FeO3V (R32), start: HSE06 by G₀W₀@HSE06 → band gap by G0W0 from HSE06 1.43 eV, least direct gap within one spin by G0W0 from HSE06 1.61 eV, splitting of the conduction edge between the spins by G0W0 from HSE06 1.68 eV, splitting of the valence edge between the spins by G0W0 from HSE06 1.86 eV